Fr3Rb2AgSbP (R3m, no. 160) | PET-MAD-S 1.6 (machine-learned potential) | formation energy from the elements: -0.37 eV/atom
FeCo2Pt3 (Cm, no. 8) | MACE-MPA-0 (machine-learned potential) (remark: doubtful; without LO-TO splitting) | highest phonon wavenumber at q = 0 (without LO–TO splitting): 245 1/cm
MgHg2Te3 (P-3m1, no. 164) | LAK (remark: doubtful: it includes the strain energy of another functional's geometry) | formation energy from the elements: -0.06 eV/atom
Ba2LaSbO6 (R-3, no. 148), -0.5% isotropic strain within the (0001) plane | HSE06@PBE | computed Eg: 5.98 eV
MgCd3Zn2Te6 (Cm, no. 8) | MACE-MPA-0 (machine-learned potential) | formation energy from the elements: -0.55 eV/atom
Hf4AuCdC2 (P-6m2, no. 187), in the Hf4AuZnC2 lattice | TM | density of states N(E) averaged over approximately EF ± 0.2 eV: 0.498 states/eV per atom
BaPd (Pnma, no. 62) | PBEsol | formation energy from the elements: -0.46 eV/atom
Ca2Sr2SiGe (P-4m2) | PBEsol (remark: doubtful) | hole effective mass (harmonic mean over directions): 0.498 m_0